Calculated properties

r2SCAN run on orthorhombic BaSi₆N₈ in No. 44, (110) surface finished: semilocal electron affinity = 0.36 eV, semilocal ionisation energy = 4.13 eV
r2SCAN+rVV10 run on orthorhombic TiSn₃O₈ in No. 71, (001) surface finished: semilocal electron affinity = 5.20 eV, semilocal ionisation energy = 7.79 eV
r2SCAN+rVV10 run on orthorhombic cesium tetrabromoaluminate (CsAlBr₄) in No. 62, (001) surface (remark: about 0.9 eV less on a face of like energy; the crystal distorts in a learned potential) finished: semilocal electron affinity = 2.56 eV, semilocal ionisation energy = 7.60 eV
r2SCAN+rVV10 run on rhombohedral K₂TiTeO₆ in No. 146, (11-20) surface (remark: a learned potential puts a cut that couldn't be used 0.24 J/m² lower) finished: semilocal electron affinity = 3.78 eV, semilocal ionisation energy = 6.77 eV
r2SCAN+rVV10 run on tetragonal Be₂SnGeP₄ in No. 82, (110) surface (remark: about 0.6 eV less on a face of like energy) finished: semilocal electron affinity = 4.34 eV, semilocal ionisation energy = 5.46 eV
r2SCAN run on M-samarium tantalate, (010) surface (remark: 4f levels left out) finished: semilocal electron affinity = 2.99 eV, semilocal ionisation energy = 7.59 eV
r2SCAN+rVV10 run on orthorhombic Y₃AlO₆ in No. 36, (110) surface finished: semilocal electron affinity = 0.43 eV, semilocal ionisation energy = 5.48 eV
r2SCAN+rVV10 run on orthorhombic ZnSnAsP in No. 24, (001) surface finished: semilocal electron affinity = 4.36 eV, semilocal ionisation energy = 5.15 eV
r2SCAN run on tetragonal zinc tantalate (ZnTa₂O₆) in No. 136, (110) surface finished: semilocal electron affinity = 4.18 eV, semilocal ionisation energy = 7.63 eV
r2SCAN+rVV10 run on CrVO4-type indium phosphate in No. 63, (112) surface finished: semilocal electron affinity = 4.99 eV, semilocal ionisation energy = 8.34 eV
r2SCAN+rVV10 run on monoclinic Cu₂CdSiTeSe₃ in No. 8, (001) surface (remark: from the mean of two faces 0.3 eV apart) finished: semilocal electron affinity = 4.04 eV, semilocal ionisation energy = 4.75 eV
r2SCAN+rVV10 run on monoclinic Cu₂HgSnSeS₃ in No. 8, (110) surface (remark: from the mean of two faces 0.3 eV apart; a learned potential puts a cut that couldn't be used 0.11 J/m² lower) finished: semilocal electron affinity = 4.87 eV, semilocal ionisation energy = 4.94 eV
r2SCAN+rVV10 run on LiVMoO6 in Cm, (201) surface finished: semilocal electron affinity = 5.59 eV, semilocal ionisation energy = 8.64 eV
r2SCAN+rVV10 run on tetragonal BaZnPF in No. 129, (102) surface finished: semilocal electron affinity = 2.93 eV, semilocal ionisation energy = 3.64 eV
r2SCAN+rVV10 run on monoclinic TlBiO₂ in No. 15, (010) surface finished: semilocal electron affinity = 3.17 eV, semilocal ionisation energy = 4.70 eV
r2SCAN+rVV10 run on orthorhombic LiBaYTe₃ in No. 63, (011) surface (remark: about 0.8 eV less on a face of like energy) finished: semilocal electron affinity = 3.91 eV, semilocal ionisation energy = 5.15 eV